Formula	Symmetry	System	Method	Remark	Surface energy [J/m2]
Ta10Ge7(10-11) slab	#162	t_film = 8.4 Å	r2SCAN-L	doubtful: it includes the strain energy of another functional's geometry	1.7
Al2Co5Ti3(110) slab	#123	t_film = 4.1 Å	PBEsol	-	2.1
PaO2	Fm-3m	(110) surface, 5.7 Å film	PBEsol	-	1.5
B1 silver fluoride(001) slab	-	t_film = 4.9 Å	PBEsol	-	0.3
Ni3C	P6322	(11-20) surface, 9.0 Å film	r2SCAN	-	2.5
Ga3In2Sb5(100) slab	#119	t_film = 8.9 Å	PBEsol	-	0.5
BaAgCuSb2	P4/nmm	(100) surface, 4.7 Å film	HISS	doubtful: it includes the strain energy of another functional's geometry	0.6
KVCl6	F-43m	(110) surface, 6.8 Å film	PBEsol	-	0.0
Sn3Ba2O8(110) slab	#12	t_film = 5.7 Å	MACE-MPA-0 (machine-learned potential)	-	0.8
GaNb4Ge(101) slab	#124	t_film = 6.0 Å	PBEsol	-	2.4
Mn2Hf(10-10) slab	#194	t_film = 4.2 Å	SevenNet-0 (machine-learned potential)	-	2.2
Sn4AuNi2(11-20) slab	#166	t_film = 8.4 Å	BEEF-vdW	doubtful: it includes the strain energy of another functional's geometry	0.7
Li2O (lithium oxide)	#62	(010) face, t_film = 6.2 Å	r2SCAN	-	0.9
Ag3Au(001) slab	#63	t_film = 4.7 Å	r2SCAN	-	0.9
AgCu	R-3m	(11-20) surface, 6.9 Å film	PBEsol	-	1.3
Mo2Ti(10-11) slab	#164	t_film = 8.9 Å	PBEsol	-	2.9
Fe2SrNAs(100) slab	#63	t_film = 5.8 Å	PET-OMat-S (machine-learned potential)	-	1.2
SnZnCu2SeTe3(010) slab	#8	t_film = 12.7 Å	PBEsol	-	0.5
ZnSr2PAs(100) slab	#11	t_film = 7.0 Å	r2SCAN	-	0.4
ZnCr4V5(101) slab	#123	t_film = 11.4 Å	PBEsol	-	3.1
CuCsF3(101) slab	#127	t_film = 10.0 Å	r2SCAN+D3(BJ)	doubtful: it includes the strain energy of another functional's geometry	0.5
NiHfSc(001) slab	#62	t_film = 15.3 Å	mBEEF	doubtful: it includes the strain energy of another functional's geometry	1.8
CrTaB4(11-20) slab	#191	t_film = 9.2 Å	SevenNet-0 (machine-learned potential)	-	1.9
Ru3V(0001) slab	#194	t_film = 6.3 Å	HISS	doubtful: it includes the strain energy of another functional's geometry	2.5